{"compound": "amorphous InGaZnO4 of low density (4.75 g/cm³)", "system": "O atom (of those within 4 Å) whose 1s level changes most at an O vacancy (charge 0)", "method": "r²SCAN", "remark": "such values missed their lab check; a learned potential made the glass; some sites aren't minima in HSE06; some sites include a lasting rearrangement of the glass", "size of the quadrupole coupling C_Q of ¹⁷O (mean over 30 sites) [MHz]": 4.54, "size of the quadrupole coupling C_Q of ¹⁷O (lowest of 30 sites) [MHz]": 2.64, "size of the quadrupole coupling C_Q of ¹⁷O (highest of 30 sites) [MHz]": 6.23, "scatter (1σ) of the size of the quadrupole coupling C_Q of ¹⁷O (over 30 sites) [MHz]": 0.96, "size of the quadrupole coupling C_Q of ¹⁷O (mean over the 5 sites where it's bonded to 2 In and 1 Ga) [MHz]": 4.91, "size of the quadrupole coupling C_Q of ¹⁷O (mean over the 5 sites where it's bonded to 2 In and 1 Zn) [MHz]": 4.72}